Calculated properties

At the r²SCAN+U level, BaMgNiF6 (P-31c) shows a ⟨V_Bader⟩(Ba) of 26.0 Å^3, a ⟨V_Bader⟩(Mg) of 4.5 Å^3, a ⟨V_Bader⟩(Ni) of 8.8 Å^3 and a ⟨V_Bader⟩(F) of 15.8 Å^3. According to r²SCAN+rVV10, Pd(SO4)2 (C2/m, No. 12) has a ⟨V_Bader⟩(Pd) of 12.1 Å^3, a ⟨V_Bader⟩(S) of 3.7 Å^3 and a ⟨V_Bader⟩(O) of 14.8 Å^3. According to DFT-r2SCAN, La2MgCo9 (R3m, No. 160) has a ⟨V_Bader⟩(La) of 19.7 Å^3, a ⟨V_Bader⟩(Mg) of 6.3 Å^3 and a ⟨V_Bader⟩(Co) of 14.9 Å^3. According to DFT-r2SCAN, CaIrGa3Al (Pmma, No. 51) has a ⟨V_Bader⟩(Ca) of 13.8 Å^3, a ⟨V_Bader⟩(Ir) of 28.1 Å^3, a ⟨V_Bader⟩(Ga) of 19.8 Å^3 and a ⟨V_Bader⟩(Al) of 7.8 Å^3. At the r²SCAN+rVV10 level, Gd2Cl5 (P2_1/m, No. 11) shows a ⟨V_Bader⟩(Gd) of 17.6 Å^3 and a ⟨V_Bader⟩(Cl) of 27.3 Å^3. At the DFT-r2SCAN level, PrZn2 (Imma, No. 74) shows a ⟨V_Bader⟩(Pr) of 22.8 Å^3 and a ⟨V_Bader⟩(Zn) of 20.9 Å^3. At the r²SCAN+rVV10 level, Li2ScPuTe4 (P2/m, No. 10) shows a ⟨V_Bader⟩(Li) of 4.3 Å^3, a ⟨V_Bader⟩(Sc) of 12.1 Å^3, a ⟨V_Bader⟩(Pu) of 22.5 Å^3 and a ⟨V_Bader⟩(Te) of 44.7 Å^3. According to DFT-r2SCAN, CrSn2Se4 (Pbam, No. 55) has a ⟨V_Bader⟩(Cr) of 11.0 Å^3, a ⟨V_Bader⟩(Sn) of 24.8 Å^3 and a ⟨V_Bader⟩(Se) of 29.6 Å^3.